When Sc3RuRh2Al3 (space group P-62m) is calculated with DFT (r2SCAN), the elastic constant (C11) is 172 GPa, the elastic constant (C12) is 133 GPa, the elastic constant (C13) is 117 GPa, the elastic constant (C33) is 120 GPa and the elastic constant (C44) is 61.7 GPa.
We ran DFT (r2SCAN) on La₂CoIr₃Ge₄ (space group P4̄m2) and found that its elastic constant (C11) is 202 GPa, its elastic constant (C12) is 110 GPa, its elastic constant (C13) is 122 GPa, its elastic constant (C33) is 208 GPa, its elastic constant (C44) is 54.3 GPa and its elastic constant (C66) is 16.0 GPa.
When Al(SeO4)F (space group C2/c) is calculated with DFT (r2SCAN), the elastic constant (C44) is 34.6 GPa, the elastic constant (C55) is 78.7 GPa, the elastic constant (C66) is 46.1 GPa, the elastic constant (C15) is 10.0 GPa, the elastic constant (C25) is 14.2 GPa and the elastic constant (C35) is -1.7 GPa.
We ran DFT (r2SCAN) on Ta₄Cr (space group I4/m) and found that its elastic constant (C11) is 294 GPa, its elastic constant (C12) is 172 GPa, its elastic constant (C13) is 164 GPa, its elastic constant (C33) is 302 GPa, its elastic constant (C44) is 52.1 GPa and its elastic constant (C66) is 61.3 GPa.
When Sr2PdAg3 (space group Pmm2) is calculated with DFT (r2SCAN), the elastic constant (C11) is 47.5 GPa, the elastic constant (C12) is 28.5 GPa, the elastic constant (C13) is 29.5 GPa, the elastic constant (C22) is 88.8 GPa, the elastic constant (C23) is 59.8 GPa and the elastic constant (C33) is 86.9 GPa.
We ran DFT (r2SCAN) on CaAgBiS3 (space group P21/m) and found that its elastic constant (C46) is -1.0 GPa.
We ran r2SCAN+rVV10 on HSO₃F (space group P2₁2₁2₁) and found that its elastic constant (C11) is 25.1 GPa, its elastic constant (C12) is 5.8 GPa, its elastic constant (C13) is 4.5 GPa, its elastic constant (C22) is 17.4 GPa, its elastic constant (C23) is 9.3 GPa and its elastic constant (C33) is 59.9 GPa.
When GeS (space group P4/m) is calculated with r2SCAN+rVV10, the elastic constant (C11) is 24.4 GPa, the elastic constant (C12) is 2.8 GPa, the elastic constant (C13) is 11.1 GPa, the elastic constant (C33) is 91.8 GPa, the elastic constant (C44) is 5.3 GPa and the elastic constant (C66) is 5.0 GPa.
We ran r2SCAN+rVV10 on C₁₂H₁₆CoN₆O₂S₂ (space group P1̄) and found that its elastic constant (C24) is 2.7 GPa, its elastic constant (C25) is 4.2 GPa, its elastic constant (C26) is -0.7 GPa, its elastic constant (C34) is -2.3 GPa, its elastic constant (C35) is 2.0 GPa and its elastic constant (C36) is -0.6 GPa.
When CaMg4Si2 (space group P42/mnm) is calculated with DFT (r2SCAN), the elastic constant (C11) is 98.4 GPa, the elastic constant (C12) is 24.8 GPa, the elastic constant (C13) is 28.4 GPa, the elastic constant (C33) is 116 GPa, the elastic constant (C44) is 37.0 GPa and the elastic constant (C66) is 27.7 GPa.
We ran DFT (r2SCAN) on Ba₃Ag₈In₃ (space group C2/m) and found that its elastic constant (C44) is 24.4 GPa, its elastic constant (C55) is 14.5 GPa, its elastic constant (C66) is 16.5 GPa, its elastic constant (C15) is -3.0 GPa, its elastic constant (C25) is 2.0 GPa and its elastic constant (C35) is -2.8 GPa.
When ordered Rb₀.₅Li₀.₅NH₂SO₃ (space group P1̄) is calculated with DFT (r2SCAN), the elastic constant (C11) is 37.4 GPa, the elastic constant (C12) is 11.9 GPa, the elastic constant (C13) is 16.0 GPa, the elastic constant (C22) is 40.3 GPa, the elastic constant (C23) is 15.0 GPa and the elastic constant (C33) is 49.8 GPa.
We ran r2SCAN+rVV10 on C₆H₄BO₂Br (space group C2/c) and found that its elastic constant (C46) is 0.3 GPa.
When Y₆O (space group Pnma) is calculated with DFT (r2SCAN), the elastic constant (C44) is 25.0 GPa, the elastic constant (C55) is 26.8 GPa and the elastic constant (C66) is 26.9 GPa.
When VPtB (space group Cmcm) is calculated with DFT (r2SCAN), the elastic constant (C44) is 149 GPa, the elastic constant (C55) is 196 GPa and the elastic constant (C66) is 163 GPa.
When Li₂CaSiS₄ (space group I4̄2m) is calculated with DFT (r2SCAN), the elastic constant (C11) is 92.7 GPa, the elastic constant (C12) is 19.6 GPa, the elastic constant (C13) is 38.3 GPa, the elastic constant (C33) is 57.4 GPa, the elastic constant (C44) is 30.0 GPa and the elastic constant (C66) is 24.6 GPa.